First-principles data

| Crystal | Case | Method | Remark | Calculated harmonic O-H stretch frequency [cm⁻¹] | O-H bond length [angstrom] | q_Bader(H) [e] |
|---|---|---|---|---|---|---|
| H interstitial in amorphous In-Ga-Zn-O (In:Ga:Zn = 3:2:1) | charge +1, as a hydroxyl whose O is bonded to In at 2.19 Å, In at 2.24 Å, In at 2.41 Å, with the next O 1.64 Å from H | r²SCAN | a learned potential made the glass; this method's wavenumbers just missed their lab check | 3004 | 1.001 | 0.61 |